DFT results

Q: What does r2SCAN give for an interfacial In dangling bond backed by two P and one O, with F added, in Al2O3 on In-terminated InP(001) (0.3 Å into the InP from interface 2, the lower cation-terminated (001) face of InP against Al2O3) (remark: one site in one model; the defect moves or rebonds away from this site; the site was built around H, so may be tight; a lower structure may be missing; the passivant also bonds to other atoms; not checked against measurements)?
A: The binding energy of F relative to an interstitial F 9.1 Å into the InP, EF at the VBM of InP (positive = bound) is 1.45 eV, the binding energy (bound if positive) versus interstitial F at a depth of 9.1 Å in InP, Fermi energy at mid-gap of InP is 1.45 eV and the ΔEb (positive if bound) with respect to F_i 9.1 Å deep in the InP, EF = E_CBM(InP) is 1.45 eV.